Calculated properties

- Ba$_{2}$TiSnO$_{6}$ (P4/mmm, no. 123), under 6 GPa: DFT (r2SCAN) (remark: doubtful) hole effective mass m$_{h}$* harmonically averaged over directions 1.439 m_e
- CdZn$_{4}$S$_{5}$ (I$\bar{4}$m2, no. 119), ε$_{biax}$ = +3% in the (110) plane, all other strains zero: DFT-PBE hole effective mass m$_{h}$* harmonically averaged over directions 0.338 m_e, strain energy per atom 15.18 meV/atom, average in-plane normal stress (+ tensile, − compressive) 3.817 GPa
- ScBiO$_{3}$ (R3c, no. 161): DFT-PBE (remark: doubtful) hole effective mass m$_{h}$* harmonically averaged over directions 2.529 m_e
- Hf$_{2}$ZrSnO$_{8}$ (P1, no. 1), +2.4% [001] uniaxial strain, lateral dimensions fixed: DFT-PBEsol (remark: doubtful) hole effective mass m$_{h}$* harmonically averaged over directions 2.259 m_e